Computed values

Calculations on an Ir substitutional on Hf (Ir$_{\mathrm{Hf}}$) in hafnium sulfide Hf$_{2}$S in P6$_{3}$/mmc, hexagonal (1 in 16) with r²SCAN+rVV10 yield a near-Fermi-level density of states (DOS, window half-width ≈ 0.4 eV) of 0.406 states/eV per atom.
Calculations on a neutral Zn vacancy (V$_{\mathrm{Zn}}$) in ordered Zr$_{0.5}$Ti$_{0.5}$Zn$_{2}$ in F$\bar{4}$3m, cubic (24-atom cell) with GGA-PBEsol yield a near-Fermi-level density of states (DOS, window half-width ≈ 0.4 eV) of 0.740 states/eV per atom, a spin polarisation in the vicinity of the Fermi level of -5.41 % and a largest on-site spin moment of 1.189 μB.
Calculations on a neutral Ga-on-P antisite defect (Ga$_{\mathrm{P}}$) (site 1 of 2) in Ga$_{3}$Al$_{3}$N$_{4}$P$_{2}$ in P3m1, trigonal (36-atom cell) with r²SCAN+D3(BJ)-ATM yield a near-Fermi-level density of states (DOS, window half-width ≈ 0.4 eV) of 0.078 states/eV per atom.
With HSE, we obtain for Ga substituting for In in La7In in Fm-3m (1 in 4) a near-Fermi-level density of states (DOS, window half-width ≈ 0.4 eV) of 1.174 states/eV per atom.